DFT results

* Co₃NiCu₄ (space group C2): MACE-MPA-0 (machine-learned potential) bulk modulus B 162 GPa